First-principles data

crystal & symmetry & case & method & remark & result \\
\hline
rhombohedral Cu$_{3}$NbTe$_{3}$S & #160 & - & r2SCAN & - & bulk modulus 37 GPa \\
triclinic BaSbSe$_{2}$F & #2 & - & perturbation theory (r2SCAN) & - & electronic permittivity, as AMSET was given it 6.0 \\
CaMg2As2 & P-3m1 & - & r2SCAN+rVV10 & - & computed least direct gap 2.35 eV \\
tetragonal Ba$_{3}$Ti$_{2}$O$_{7}$ & #139 & - & HSE06, on the structure from r2SCANh, of the electrons alone, at long wavelengths & - & refractive index in HSE06 2.163; birefringence in HSE06 0.033 \\
cubic Cs$_{2}$KMoBr$_{6}$ & #225 & - & r2SCAN+U+rVV10 with independent particles and r2SCAN+U+rVV10's gap, where absorption reaches 1 per μm & 0.78 eV above the gap & photon energy at which absorption reaches 1 per μm 4.08 eV \\
Cu2MgSiSe2S2 & C2 & - & AMSET without the carriers' screening of phonons (r2SCAN's bands fitted to HSE06's, with spin-orbit coupling) & - & mobility of holes at 600 K by AMSET 9 cm²/(V s); peak power factor with holes at 600 K by AMSET 18.8 μW/(cm K²); Seebeck coefficient with 10¹⁹ holes per cm³ at 600 K by AMSET 507 μV/K; peak figure of merit with holes at 600 K for an assumed lattice 0.65; mobility of holes at 600 K by AMSET along the second-best axis 10 cm²/(V s); rate at which polar phonons scatter holes in the pure crystal at 600 K 139.9 per ps \\
orthorhombic Hf$_{2}$ZrN$_{4}$ & #63 & - & r2SCAN & - & net magnetic moment 0.0 μB/atom \\
trigonal BiGaTeO$_{6}$ & #149 & - & r2SCAN & - & lattice thermal conductivity in its best direction at 300 K by the Boltzmann equation in r2SCAN 5.93 W/(m K); rise in the lattice thermal conductivity in r2SCAN at 300 K with one isotope of each element 0.44 % \\
NiAs-type NiBi & - & - & r2SCAN & - & bulk modulus 102 GPa \\
Heusler Au$_{2}$ZrIn & - & - & r2SCAN, with independent particles & - & film's extinction coefficient k at 365 nm 2.65; film's refractive index n at 365 nm 2.32 \\
cubic ordered GaSb$_{0.125}$As$_{0.875}$ & #216 & temperature: 300, mass of: Sb, mass: 74.9 & Boltzmann equation in r2SCAN, with Sb's mass set to 74.9 & - & share of the heat-carrying phonons' scattering that is by four-phonon collisions at 300 K by the Boltzmann equation in r2SCAN, with one element's mass changed 8.8 %; free path beyond which half of the heat is carried at 300 K by the Boltzmann equation in r2SCAN, with one element's mass changed 167.1 nm; lattice thermal conductivity along a at 300 K by the Boltzmann equation in r2SCAN, with one element's mass changed 29.80 W/(m K); lattice thermal conductivity along b at 300 K by the Boltzmann equation in r2SCAN, with one element's mass changed 29.80 W/(m K); lattice thermal conductivity along c at 300 K by the Boltzmann equation in r2SCAN, with one element's mass changed 29.80 W/(m K) \\
BiAlTeCl4 & I-4 & (211) surface & r2SCAN+rVV10 & - & surface energy 0.2 J/m2 \\
monoclinic RbIn$_{2}$As$_{2}$ & #12 & (100)-oriented surface & r2SCAN+rVV10 & - & work function 3.5 eV \\
trigonal Au$_{2}$Sb & #164 & - & r2SCAN+rVV10 & - & net magnetic moment 0.0 μB/atom \\
orthorhombic Be$_{2}$InSbN$_{4}$ & #31 & (120)-oriented surface & r2SCAN & - & surface energy 1.2 J/m2 \\
VTe2 & P-6m2 & - & r2SCAN+rVV10, with independent particles & - & film's extinction coefficient k at 365 nm 2.69; film's refractive index n at 365 nm 3.14 \\